Computed values

Sc$_4$Zn$_3$Sn (space group R-3m) | r2SCAN | CIELAB lightness L*: 76 | a*: 0.00 | color parameter b*: 4 | chroma (C*$_{ab}$): 4
NaPrCu2F8 (space group I422) | r2SCAN | electron effective mass m$_n$* (density of states): 30 m0 | N$_c$ at 300 K: 4.1e+21 per cm³ | gap to the next-higher conduction band in the same spin channel: 0.00 eV | effective mass of holes: 42 m0 | hole DOS effective mass: 18 m0 | effective DOS N$_v$ (T = 300 K): 1.9e+21 per cm³
Sc7Mg5 (space group Cm) | r2SCAN | d(log moment)/d(log volume): 0.30 | bulk modulus (K): 48.5 GPa
Rb2BrF6 (space group C2/m) | r2SCAN | formation energy: -1.86 eV atom⁻¹
SrCaN (space group P21/m) | r2SCAN+rVV10 | ε$_2$^inter(3 eV): 5.1 | ε$_2$^inter(5 eV): 3.2
Sc$_6$CoSn$_2$ (space group P-62m) | r2SCAN | reflectance at 450 nm: 43 % | reflectance at 550 nm: 45 % | reflectance at 633 nm: 47 % | reflectance at 650 nm: 48 %
Ba$_8$Mg$_2$In (space group C2/m) | r2SCAN | spontaneous magnetization: 0.058 T | spin polarization ratio at the Fermi level: 32 %
Zr$_3$CBi (space group Cmmm) | r2SCAN | CIELAB lightness L*: 73 | a*: 0.00 | color parameter b*: 6 | chroma (C*$_{ab}$): 6
SrCaAu$_3$ (space group Cmcm) | r2SCAN | partial DOS of Sr 4d states at E$_F$ per eV and Sr atom: 0.39 | partial DOS of Ca 3d states at E$_F$ per eV and Ca atom: 0.35 | partial DOS of Au 5d states at E$_F$ per eV and Au atom: 0.042
Rb$_3$As$_2$Cl$_9$ (space group P-3m1) | r2SCAN+rVV10 | V$_{zz}$(As): -3.95 ×10²¹ V/m² | EFG asymmetry (As): 0.00 | size of the As NMR quadrupolar coupling C$_Q$: 29.7 MHz | frequency of the uppermost As NQR line: 14.9 MHz
YOs3O9 (space group P21/m) | r2SCAN | spin-orbit-corrected cohesive energy E$_{coh}$: 5.75 eV atom⁻¹
Ti$_2$Fe$_2$Ni$_2$GaAl (space group P-4m2) | r2SCAN | D(E$_F$): 0.42 per eV per atom
NiSeO$_2$ (space group P1) | r2SCAN+U | elastic stiffness constant C$_{24}$: -6.0 GPa | elastic stiffness constant C$_{25}$: 2.0 GPa | elastic stiffness constant C$_{26}$: -17.0 GPa | elastic stiffness constant C$_{34}$: 7.7 GPa | elastic stiffness constant C$_{35}$: -2.4 GPa | elastic stiffness constant C$_{36}$: -1.7 GPa
CaGa$_2$P$_2$ (space group R-3m) | r2SCAN | cell volume per atom: 21.0 Å3/atom
Rb$_4$KAt$_5$ (space group Immm) | r2SCAN+rVV10 | number of electrons in occupied 4p states per Rb atom: 6.0 | normalized first moment of the occupied Rb 4p projected density of states about the VBM: -9.81 eV | number of electrons in occupied 3p states per K atom: 6.0 | normalized first moment of the occupied K 3p projected density of states about the VBM: -12.68 eV | number of electrons in occupied 6p states per At atom: 5.7 | normalized first moment of the occupied At 6p projected density of states about the VBM: -0.53 eV
MgTi3O6 (space group R-3) | r2SCAN+U | average Bader volume of Mg: 4.6 Å^3 | average Bader volume of Ti: 7.7 Å^3 | average Bader volume of O: 13.5 Å^3
SrPbZn2F8 (space group I-4, no. 82) | r2SCAN | ab-plane effective electron mass: 0.94 m0 | electron effective mass along c: 2.0 m0
Sr2AuIn (space group P4/mmm) | r2SCAN | formation energy: -0.64 eV atom⁻¹
CeCdTl (space group P6$_3$/mmc) | r2SCAN | V$_{zz}$(Cd): 8.96 ×10²¹ V/m² | EFG asymmetry (Cd): 0.02 | V$_{zz}$(Tl): 12.6 ×10²¹ V/m² | EFG asymmetry (Tl): 0.00
CaPd3S4 (space group Pm-3n) | r2SCAN | first-neighbor distance r(Pd–S): 2.36 Å | first-neighbor distance r(Ca–S): 2.88 Å
Y$_3$Al$_2$Sn$_4$ (space group C2/m) | r2SCAN | cell volume per atom: 25.5 Å3/atom
KPaI6 (space group C2/m) | r2SCAN+rVV10 shifted to the HSE06 gap | refractive index n for 589 nm light polarised at 29° to the c axis: 2.19 | principal refractive index at 589 nm (13° from a): 2.22 | refractive index at 589 nm for light polarized along b: 2.24
CaNiAl$_9$ (space group P6$_3$/mmc) | r2SCAN | bulk modulus: 80 GPa
PdAu2Zn3 (space group P4/mmm) | r2SCAN | cell volume per atom: 15.1 Å3/atom